Simulation summary

Within harmonic transition-state theory on optB88-vdW//rev-vdW-DF2, the elementary step HCHO* → CH₂* + O* on Ir(111) precovered with 1.9 cyclopentadienyl groups per nm² (1.61 nm² cell) (remark: the same calculation in rev-vdW-DF2 missed its lab check on clean surfaces' barriers; the layer has a lower arrangement that the search missed; any barrier to entering the layer is left out) is found to have a decadic logarithm of the reactive sticking coefficient at 300 °C in the absence of blocking by the layer of -4.2.

SiH₄* → SiH₃* + H* on Ni/Si-terminated NiSi(111) with 1.3 iPr-amd per nm² (1.54 nm² cell, iPr-amd: N,N'-diisopropylacetamidinate) was studied in harmonic transition-state theory on RPBE//rev-vdW-DF2 (remark: any barrier to entering the layer is left out; no saddle was found on the path), where its decadic logarithm of the reactive sticking coefficient at 300 °C in the absence of blocking by the layer equals -12.2.

Within harmonic transition-state theory on rev-vdW-DF2, the reaction CH3CH2OH* → CH3CHOH* + H* on Ru(0001) precovered with 2.0 CH2CHCHCH2 per nm² (1.02 nm² cell) (remark: this method missed its lab check on clean surfaces' barriers; any barrier to entering the layer is left out) is found to have a decadic logarithm of the reactive sticking coefficient at 300 °C in the absence of blocking by the layer of -4.2.

Within harmonic transition-state theory on RPBE//rev-vdW-DF2, the reaction MoO2(acac)2* → MoO2(acac)* + acac* on Mo(110) precovered with 9.1 CO per nm² (1.75 nm² cell, acac: acetylacetonate) (remark: DFT didn't follow the whole path; may be too fast, as any rise to the separated fragments isn't counted) is found to have a decadic logarithm of the reactive sticking coefficient at 300 °C in the absence of blocking by the layer of -27.5.

Within harmonic transition-state theory on r²SCAN+rVV10//rev-vdW-DF2, the reaction Rh(acac)(cod)* → Rh(cyclo[CH2CH2CHCHCH2CHCHCH])(acac)* + H* on Rh(111) precovered with 5.7 NH per nm² (1.57 nm² cell, acac: acetylacetonate, cod: 1,5-cyclooctadiene) (remark: the same calculation in rev-vdW-DF2 missed its lab check on clean surfaces' barriers; any barrier to entering the layer is left out; the slab's lower magnetic state isn't used; may be too fast, as any rise to the separated fragments isn't counted) is found to have a decadic logarithm of the reactive sticking coefficient at 300 °C in the absence of blocking by the layer of -2.3.

the reaction SiH2Cl2* → SiH2Cl* + Cl* on Si-terminated TaSi2(10-12) precovered with 9.2 Cl per nm² (1.53 nm² cell) was studied in harmonic transition-state theory on optB88-vdW//rev-vdW-DF2 (remark: the same calculation in rev-vdW-DF2 missed its lab check on clean surfaces' barriers; the layer has a lower arrangement that the search missed; the surface itself rearranges; counts from the reactant's rearranged layer; the top may be too high, as its layer is in a higher form than the reactant's; may include a further rebuilding of the surface; the layer is metastable; only an estimate, as no saddle converged), where its decadic logarithm of the reactive sticking coefficient at 300 °C in the absence of blocking by the layer equals -28.5.

the dissociative step Si₂H₆* → 2 SiH₃* on the Si-terminated NiSi₂(111) slab precovered to 15.6 Si nm⁻² (1.15 nm² cell) was studied in harmonic transition-state theory on RPBE//rev-vdW-DF2, where its reactive sticking coefficient at 300 °C (log10) equals -17.1.

the reaction Co(tmeda)Cl2* → Co(tmeda)Cl* + Cl* on Si-terminated CoSi2(111) precovered with 5.4 CH3 per nm² (1.49 nm² cell, tmeda: tetramethylethylenediamine) was studied in harmonic transition-state theory on rev-vdW-DF2 (remark: this method missed its lab check on clean surfaces' barriers; the surface itself rearranges; the barrier may be too low, as DFT didn't follow the whole path; any barrier to entering the layer is left out; may be too fast, as any rise to the separated fragments isn't counted), where its decadic logarithm of the reactive sticking coefficient at 300 °C in the absence of blocking by the layer equals 0.0.

Within harmonic transition-state theory on RPBE//rev-vdW-DF2, the reaction MoO2Cl2* → MoOCl2* + O* on Si-terminated Mo3Si(110) precovered with 3.7 N(CH3)2 per nm² (1.35 nm² cell) (remark: the layer rearranges into a higher form than its reference, and a lower one may exist; the search may have missed a lower arrangement of the layer; may be too fast, as any rise to the separated fragments isn't counted) is found to have a decadic logarithm of the reactive sticking coefficient at 300 °C in the absence of blocking by the layer of -15.0.

Within harmonic transition-state theory on RPBE//rev-vdW-DF2, bond scission in SiHI₃* yielding SiI₃* + H* on hexagonal MoSi₂(10-11) terminated by Si atoms (remark: the saddle is mainly another motion than the bond's breaking; further bonds break past the saddle) is found to have a reactive sticking coefficient at 300 °C (log10) of -10.6.

SiHCl₃* → SiCl₃* + H* over RuSi(110) in the CsCl structure type, Ru/Si-terminated, carrying 2.1 TMM/nm² (0.97 nm² cell, tmm: trimethylenemethane) was studied in harmonic transition-state theory on r²SCAN+rVV10//rev-vdW-DF2 (remark: the same calculation in rev-vdW-DF2 missed its lab check on clean surfaces' barriers; a lower path may have been missed; any barrier to entering the layer is left out; may be too fast, as any rise to the separated fragments isn't counted), where its decadic logarithm of the reactive sticking coefficient at 300 °C in the absence of blocking by the layer equals -0.4.

the surface reaction SiH₂I₂_ad → SiH₂I_ad + I_ad on Si-terminated WSi₂(112) (tetragonal phase) in the presence of 6.4 coadsorbed Br per nm² (1.24 nm² cell) was studied in harmonic transition-state theory on r²SCAN+rVV10//rev-vdW-DF2 (remark: the same calculation in rev-vdW-DF2 missed its lab check on clean surfaces' barriers; the layer has a lower arrangement that the search missed; the surface itself rearranges; the layer rearranges into a higher form than its reference, and a lower one may exist), where its decadic logarithm of the reactive sticking coefficient at 300 °C in the absence of blocking by the layer equals -18.6.